Simulation summary

a-SiO2 slab with 4.1 surface OH per nm², WF6 adsorbed on a full inhibitor layer of bis(dimethylamino)dimethylsilane (bound by SiMe2(NMe2)2 + H* → SiC4H12N* + C2H7N; 2.1 per nm²), cell footprint 1.45 nm² by transition-state theory on r²SCAN+rVV10 (remark: not checked against measurements; one patch of a glass that a learned potential made; the slab has a lower form; with estimated vibrations) → common logarithm of k_des in s⁻¹ for the molecularly adsorbed species leaving intact at 250 °C 12.7